| formula | case | method | remark | HOMO energy relative to the polar Pca2_1 phase, anion-aligned [eV] | CBM relative to the polar Pca21 phase's CBM, anion-aligned [eV] |
|---|---|---|---|---|---|
| monoclinic HfO2, space group P21/c, doped with strontium (3.12% of cation sites) and containing 1.56% compensating oxygen vacancies | zero external stress, random alloy modelled by one Hf31SrO63 SQS | HSE06 on r2SCAN+rVV10 geometries | not checked against measurements | 0.05 | 0.16 |
| monoclinic (P21/c) Hf0.5Zr0.5O2 with Lu on 6.25% of the cation sites and compensating vacancies on 1.56% of the O sites | stress-free, one quasi-random Hf15Zr15Lu2O63 cell | HSE06 on r2SCAN+rVV10 geometries | not checked against measurements | 0.03 | 0.06 |
| non-polar orthorhombic (Pbcn) HfO2 with Zr on 75% of the cation sites, with the dopants filling adjacent cation planes in turn, normal to the polar phase's c axis | Zr24Hf8O64 periodic cell, no epitaxial constraint, relaxed lattice | HSE06 on r2SCAN+rVV10 geometries | not checked against measurements | -0.40 | 0.27 |
| antipolar Pbca-HfO2 with 3.12% of the host cations replaced by magnesium and 1.56% of the oxygen sites left vacant to compensate | zero external stress, random alloy modelled by one Hf31MgO63 SQS | HSE06 on r2SCAN+rVV10 geometries | not checked against measurements | -0.09 | 0.02 |
| t-ZrO2:Pb (P42/nmc) with 6.25% Pb on the cation sublattice and 3.12% charge-compensating V_O on the O sublattice | zero external stress, random alloy modelled by one Zr30Pb2O62 SQS | HSE06 on r2SCAN+rVV10 geometries | not checked against measurements | -0.03 | 0.77 |
| tetragonal (P42/nmc) ZrO2 with La on 3.12% of the cation sites, Al on 3.12% of the cation sites and compensating vacancies on 1.56% of the O sites | stress-free, one quasi-random Zr30LaAlO63 cell | HSE06 on r2SCAN+rVV10 geometries | not checked against measurements | -0.09 | 0.51 |
| antipolar orthorhombic (Pbca) ZrO2 with Al on 12.5% of the cation sites and Ta on 12.5% of the cation sites | stress-free, one quasi-random Zr24Al4Ta4O64 cell | HSE06 on r2SCAN+rVV10 geometries | not checked against measurements | 0.01 | -0.24 |
| lutetium and tantalum co-doped ZrO2, antipolar orthorhombic phase (Pbca), at 6.25% and 6.25% of cation sites, respectively | zero external stress, random alloy modelled by one Zr28Lu2Ta2O64 SQS | HSE06 on r2SCAN+rVV10 geometries | not checked against measurements | -0.12 | -0.14 |
| antipolar Pbca-HfO2 with 6.25% of the host cations replaced by ytterbium and 1.56% of the oxygen sites left vacant to compensate | zero external stress, random alloy modelled by one Hf30Yb2O63 SQS | HSE06 on r2SCAN+rVV10 geometries | not checked against measurements; 4f levels left out | -0.10 | 0.00 |
| antipolar orthorhombic Pbca HfO2 | unstrained | HSE06 on r2SCAN+rVV10 geometries | not checked against measurements | -0.12 | -0.20 |
| cation-anion co-doped ZrO2 (Al on 3.12% of metal sites, F on 1.56% of anion sites) in the antipolar orthorhombic Pbca phase | zero external stress, random alloy modelled by one Zr31AlO63F SQS | HSE06 on r2SCAN+rVV10 geometries | not checked against measurements | -0.07 | -0.23 |
| tetragonal (P42/nmc) ZrO2 with Cr on 6.25% of the cation sites and compensating vacancies on 1.56% of the O sites | stress-free, one quasi-random Zr30Cr2O63 cell | HSE06 on r2SCAN+rVV10 geometries | not checked against measurements | 0.39 | -0.22 |
| antipolar orthorhombic HfO2 (Pbca) with 12.5 cat.% Gd, 6.25 cat.% Ti and charge-compensating oxygen vacancies (3.12% of O sites) | zero external stress, random alloy modelled by one Hf26Gd4Ti2O62 SQS | HSE06 on r2SCAN+rVV10 geometries | not checked against measurements; the polar phase is strongly distorted; 4f levels left out | -0.07 | 0.13 |
| Sn-doped non-polar orthorhombic Hf0.5Zr0.5O2 (Pbcn), Sn on 6.25% of cation sites, 1.56% of O sites vacant and uncompensated | zero external stress, random alloy modelled by one Hf15Zr15Sn2O63 SQS | HSE06 on r2SCAN+rVV10 geometries | not checked against measurements | -0.35 | 0.18 |
| monoclinic ZrO2, space group P21/c, doped with dysprosium (18.8% of cation sites) and containing 4.69% compensating oxygen vacancies | zero external stress, random alloy modelled by one Zr26Dy6O61 SQS | HSE06 on r2SCAN+rVV10 geometries | not checked against measurements; the polar phase is strongly distorted; a more distorted form of the stress-free polar phase is lower; 4f levels left out | -0.08 | 0.06 |
| antipolar orthorhombic Hf0.5Zr0.5O2 (Pbca) with 6.25 cat.% Al, 3.12 cat.% Ge and charge-compensating oxygen vacancies (1.56% of O sites) | zero external stress, random alloy modelled by one Zr15Hf14Al2GeO63 SQS | HSE06 on r2SCAN+rVV10 geometries | not checked against measurements | 0.07 | 0.13 |
| antipolar orthorhombic (Pbca) Hf0.5Zr0.5O2 with Ti on 25% of the cation sites | stress-free, one quasi-random Hf12Zr12Ti8O64 cell | HSE06 on r2SCAN+rVV10 geometries | not checked against measurements | -0.08 | -0.20 |
| tetragonal (P42/nmc) HfO2 with Co on 3.12% of the cation sites and compensating vacancies on 1.56% of the O sites | stress-free, one quasi-random Hf31CoO63 cell | HSE06 on r2SCAN+rVV10 geometries | not checked against measurements | 0.00 | 0.43 |
| ZrO2:Gd,F (P21/c monoclinic) with 6.25% cation-site Gd and 3.12% anion-site F | zero external stress, random alloy modelled by one Zr30Gd2O62F2 SQS | HSE06 on r2SCAN+rVV10 geometries | not checked against measurements; 4f levels left out | -0.02 | -0.25 |
| monoclinic ZrO2, space group P21/c, doped with aluminum (18.8% of cation sites) and containing 4.69% compensating oxygen vacancies | zero external stress, random alloy modelled by one Zr26Al6O61 SQS | HSE06 on r2SCAN+rVV10 geometries | not checked against measurements; the polar phase is strongly distorted | 0.01 | 0.06 |
| antipolar orthorhombic (Pbca) ZrO2 with Mo on 12.5% of the cation sites and compensating vacancies on 6.25% of the cation sites | stress-free, one quasi-random Zr26Mo4O64 cell | HSE06 on r2SCAN+rVV10 geometries | not checked against measurements | -0.01 | -0.61 |
| tetragonal polymorph of ZrO2 (P42/nmc) with titanium replacing 3.12% of the host cations | zero external stress, random alloy modelled by one Zr31TiO64 SQS | HSE06 on r2SCAN+rVV10 geometries | not checked against measurements | -0.16 | 0.35 |
| t-Hf0.5Zr0.5O2:In (P42/nmc) with 12.5% In on the cation sublattice and 3.12% charge-compensating V_O on the O sublattice | zero external stress, random alloy modelled by one Hf14Zr14In4O62 SQS | HSE06 on r2SCAN+rVV10 geometries | not checked against measurements | -0.07 | 0.01 |
| monoclinic P21/c HfO2 doped with 3.12% C on the cation sites | zero external stress, random alloy modelled by one Hf31CO64 SQS | HSE06 on r2SCAN+rVV10 geometries | not checked against measurements | 0.00 | 0.07 |